First-principles data

We ran DFT (LDA) on monoclinic Sc4SbTe2S2 (space group C2/m) (remark: doubtful: it includes the strain energy of another functional's geometry) and found that its alloy formation enthalpy from the C2/m parent compounds Sc4SbTe4 and Sc4SbS4 is -0.099 meV per atom.